Computed values

| Formula | Space group | System | Method | Remark | Result |
|---|---|---|---|---|---|
| LiBaTeF | P4/nmm | - | r2SCAN+rVV10 | - | wavenumber of the softest optical phonon 74 cm⁻¹; highest zone-centre phonon wavenumber with the longitudinal-optical (LO) correction 377 cm⁻¹; in-phase vibration frequency of Li and its periodic replicas 311 cm⁻¹ |
| delafossite AgScO₂ | - | - | r2SCAN+rVV10 | - | mean atomic volume 14 Å3/atom |
| Na₃LuTiO₅ | C2, No. 5 | - | r²SCAN | - | clamped-ion permittivity ε_∞ computed with the r2SCAN functional 3.65 |
| Li₃Be₂I₇ | C2/m, No. 12 | - | r²SCAN | - | mean refractive index change per unit pressure 148.00 10⁻³ per GPa; largest longitudinal-mode acousto-optic figure of merit 342.36 10⁻¹⁵ s³/kg; largest Brillouin scattering figure of merit n⁷p²/ρv 961.2 10⁻⁹ m² s/kg |
| Sm₂OTeF₂ | P6₃/m, No. 176 | temperature: 300, mass of: Te, mass: 79.0 | Boltzmann equation in r2SCAN, with Te's mass set to 79 | - | coherence fraction κ_C/(κ_P + κ_C) at 300 K from r2SCAN BTE calculations with one element's mass modified 16 %; Γ_4ph/Γ_total of heat-carrying phonons at 300 K (r2SCAN, BTE, mass of one element changed) 6 %; mean free path above which phonons carry half of the heat at 300 K (Boltzmann transport equation, r²SCAN, altered mass for one element) 17.4 nm |
| Cs2KLuF6 | Fm-3m | - | r2SCAN+rVV10 | - | magnetic moment 0.0 μB per atom |
| monoclinic rubidium tantalate | C2/m, No. 12 | - | r2SCAN+rVV10 | - | calculated energy band gap 4.1 eV |
| La3SiBr3 | Pm-3m | - | r2SCAN+rVV10 | - | enthalpy of formation -1.6 eV atom⁻¹ |
| InSbTe₃ | R3m, No. 160 | - | HSE06 | - | calculated minimum direct band gap 0.87 eV |
| AcGeS | P4/nmm | - | r2SCAN+rVV10 | - | mean atomic volume 26 Å3/atom |
| Be₄TeO₇ | F4̄3m, No. 216 | temperature: 300 | PET-MAD, anharmonic (SCPH), static frequency at 300 K, on a structure that the potential relaxed and DFT didn't | - | static frequency of the lowest Γ-point optical phonon at 300 K from SCPH with a machine-learned potential 175 cm⁻¹ |
| Nd₁₄Ti₁₅O₃₉S₁₂ | Pmm2, No. 25 | - | r²SCAN | without LO-TO splitting | highest-frequency Γ mode without LO–TO splitting 1032 cm⁻¹ |
| Ba₂NiPdO₆ | P3̄m1, No. 164 | - | r2SCAN+U | - | ρ_calc 6.32 g/cm³; ΔE vs. competing phases 14 meV/atom |
| Al₄P₂S₃ | Cmc2₁, No. 36 | - | HSE06 | - | calculated energy band gap 3.8 eV |
| Hf₆Zr₂N | P3̄m1, No. 164 | - | r²SCAN | - | ρ_calc 11.40 g/cm³; ΔE vs. competing phases 7 meV/atom; energy of cohesion 6.51 eV atom⁻¹; N(E_F) 0.53 per eV per atom |
| Cs3Pb2I2Br5 | I4/mmm | - | DD-RSH-CAM with spin-orbit coupling | - | calculated energy band gap 2.4 eV |
| TiSiTe | P4/nmm, No. 129 | - | rev-vdW-DF2 | - | ρ_calc 5.70 g/cm³; ΔE vs. competing phases 3 meV/atom; N(E_F) 0.30 per eV per atom |
| Bi₂SeS₂ | P3̄m1, No. 164 | - | r2SCAN+rVV10 | - | enthalpy of formation -0.4 eV atom⁻¹ |
| thallium hafnium chloride (Tl₂HfCl₆) | Fm3̄m, No. 225 | - | r²SCAN | - | mean atomic volume 28 Å3/atom |
| BiOF | Pbcm | - | r2SCAN+D4 | - | enthalpy of formation -2.0 eV atom⁻¹ |
| Cu3S2 | Pn-3m | - | r²SCAN | - | magnetic moment 0.0 μB per atom |
| NaCa3N | P3m1 | - | r²SCAN | - | mean atomic volume 30 Å3/atom |
| Ba₂ZnN₂ | I4/mmm, No. 139 | - | r2SCAN+rVV10 | - | ρ_calc 5.52 g/cm³; ΔE vs. competing phases -63 meV/atom; energy of cohesion 3.81 eV atom⁻¹ |
| Si₂B₃O₄N₃ | C2, No. 5 | non-spin-polarized | r²SCAN | - | mean atomic volume 11 Å3/atom |